First-principles data

When dissociation of Cl from adsorbed SiCl3OC(CH3)(CHC(CH3)(O)), leaving SiCl2OC(CH3)(CHC(CH3)(O))* with Cl* also adsorbed, on the Co/Si-terminated (110) facet of CoSi2 is calculated with rev-vdW-DF2 (remark: DFT didn't follow the whole path), the Si-Cl separation at the saddle point for the dissociating bond is 2.09 Å, the ν‡ (magnitude of the imaginary frequency, fixed slab) is 106 cm^-1, the net adsorbate charge at the transition state from Bader analysis is -1.75 e and the ZPE(TS) − ZPE(reactant state) is -0.02 eV.
We ran rev-vdW-DF2 on the reaction SiH2Cl2* → SiH2Cl* + Cl* on Co/Si-terminated CoSi(100) precovered with 3.2 Me-amd per nm² (1.56 nm² cell, Me-amd: N,N'-dimethylacetamidinate) (remark: the layer has a lower arrangement that the search missed) and found that its Si-Cl separation at the saddle point for the dissociating bond is 2.52 Å, its ν‡ (magnitude of the imaginary frequency, fixed slab) is 54 cm^-1, its net adsorbate charge at the transition state from Bader analysis is -0.73 e and its ZPE(TS) − ZPE(reactant state) is -0.01 eV.
We ran rev-vdW-DF2 on the reaction SiCl4* → SiCl3* + Cl* on Si-terminated TaSi2(10-12) precovered with 6.5 CH3 per nm² (1.53 nm² cell) (remark: the surface itself rearranges; the barrier may be too low, as DFT didn't follow the whole path) and found that its Si-Cl separation at the saddle point for the dissociating bond is 2.53 Å, its ν‡ (magnitude of the imaginary frequency, fixed slab) is 100 cm^-1, its net adsorbate charge at the transition state from Bader analysis is -0.63 e and its ZPE(TS) − ZPE(reactant state) is -0.05 eV.
We ran rev-vdW-DF2 on the elementary step cyclo[C(CH3)(SiCl)CHCHCHCH]* → cyclo[C(CH3)(Si)CHCHCHCH]* + Cl* on ZrSi2(021) with Si termination (lattice setting c < a < b) and found that its Si-Cl separation at the saddle point for the dissociating bond is 2.73 Å, its ν‡ (magnitude of the imaginary frequency, fixed slab) is 111 cm^-1, its net adsorbate charge at the transition state from Bader analysis is -0.62 e and its ZPE(TS) − ZPE(reactant state) is 0.02 eV.
We ran rev-vdW-DF2 on Cl elimination from SiCl2OC(CH3)(CHC(CH3)(O))* on Sc/Si-terminated ScSi(010), lattice axes ordered c < a < b, yielding SiClOC(CH3)(CHC(CH3)(O))* + Cl* and found that its Si-Cl separation at the saddle point for the dissociating bond is 3.03 Å, its ν‡ (magnitude of the imaginary frequency, fixed slab) is 64 cm^-1, its net adsorbate charge at the transition state from Bader analysis is -2.17 e and its ZPE(TS) − ZPE(reactant state) is 0.00 eV.
When the surface reaction SiH3Cl* → SiH3* + Cl* over PtSi(011), Si-terminated, axes b < a < c, with a preadsorbed F density of 5.1 per nm² (1.58 nm² cell) is calculated with rev-vdW-DF2, the Si-Cl separation at the saddle point for the dissociating bond is 2.50 Å, the ν‡ (magnitude of the imaginary frequency, fixed slab) is 198 cm^-1, the net adsorbate charge at the transition state from Bader analysis is -0.01 e and the ZPE(TS) − ZPE(reactant state) is -0.01 eV.
When SiCl4(ads) → SiCl3(ads) + Cl(ads) on Mo3Si(110) (Si termination, N precoverage 11.8 nm⁻²) (1.35 nm² cell) is calculated with rev-vdW-DF2 (remark: the layer has a lower arrangement that the search missed; the surface itself rearranges; counts from the reactant's rearranged layer; may include a further rebuilding of the surface), the Si-Cl separation at the saddle point for the dissociating bond is 2.13 Å, the ν‡ (magnitude of the imaginary frequency, fixed slab) is 88 cm^-1, the net adsorbate charge at the transition state from Bader analysis is -0.10 e and the ZPE(TS) − ZPE(reactant state) is -0.01 eV.